DFT results

formula  space group  case  method  result
MoPd3  I4/mmm  -  EAM (force field)  isotropic shear modulus μ (Hill approximation) 31.46 GPa; E_VRH 88.14 GPa; elastic stiffness c11 165.5 GPa; elastic stiffness c12 138.1 GPa; elastic stiffness c13 139.2 GPa; elastic stiffness c33 167.7 GPa
Ag2In  Cmcm  +1.5% biaxial strain in (001), no Poisson relaxation  r²SCAN  calculated bandgap energy 0.00 eV